Si(100)(2×1) with 0.5 ML OH and 0.5 ML H paired on each dimer, with OH confined to one side of the row, surface Si atom (bonded to H and 2 Si, and to Br of the adsorbate; 1.6 Å below the adsorbate-free surface's top heavy atom) beside reacted Br2 (split into 2 × Br (on Si)), adsorption density 0.85 nm⁻² by r²SCAN ΔSCF on r²SCAN+rVV10 geometries (remark: its lab check passed, but had no case like this; the surface is metastable, as it has a lower form; other products may be lower) => EB(Si 2p3/2) (adsorbate-free surface E_vac = 0, calibrated to one experimental line) 104.68 eV, binding energy offset of the silicon 2p3/2 photoemission peak from the substrate's own peak 1.11 eV, Si 2p3/2 CLS in the initial-state approximation, relative to the substrate peak 0.80 eV, final-state (screening) contribution to the Si 2p3/2 binding energy shift from the substrate line 0.31 eV